DFT results

crystal, theory, remark, energy barrier for passing through the monolayer from the landing site [eV]
single In atom on unsupported 1H-phase MoS₂ monolayer with one Mo atom removed, r2SCAN+rVV10, not checked against measurements; a trap on the path costs more to leave; leaving the opening costs more, 0.01
single Cu adatom on a free-standing pristine 1T-PtS₂ monolayer, HSE06+rVV10 on r2SCAN+rVV10 geometries, not checked against measurements, 2.51